DFT results

formula & symmetry & system & functional & result \\
\hline
indium(III) phosphate & #152 & - & r2SCAN & electron effective mass m* 0.49 m0 \\
Mg$_2$TiGeO$_6$ & #146 & -3% biaxial strain parallel to (0001), zero out-of-plane strain & LDA & mean nearest-neighbor separation 1.854 Å; shortest Mg–X distance (X in the first shell) 1.960 Å; maximum first-shell Mg–neighbour separation r$_{max}$ 2.093 Å \\
CuAl3 & C2/m & - & LDA & E$_{form}$ -0.07 eV atom⁻¹ \\
ordered Ge$_{0.5}$Si$_{0.5}$C & #160 & biaxially strained by -1% in the (11$\bar{2}$0) plane & PBEsol & strain energy E$_s$ 3.654 meV atom⁻¹; mean in-plane normal stress in the tension-positive convention -5.241 GPa \\